Compound, Symmetry, System, Method, Remark, A_iso(¹³C) [MHz], "Dipolar part of the ¹³C hyperfine interaction, (A∥ − A_iso)/2 [MHz]"
carbon, Fd-3m, "H–Mg defect pair (H_i–Mg_C), charge +1, spin 1, about C3v symmetry, nucleus: C with 1 H at 1.01 Å and 3 C at 1.51 Å, 2.94 Å from the atom with the most spin", r2SCAN on HSE06 geometries, in a test radical the isotropic part was over 25% off the all-electron value, -6.89, -0.36